{"compound": "WPd₂", "space_group": "Immm, #71", "method": "GGA-PBEsol", "volume [Å³/atom]": 15}
{"compound": "Ba₃SrN₄Br₂", "space_group": "P1, #1", "method": "HSE", "volume [Å³/atom]": 24}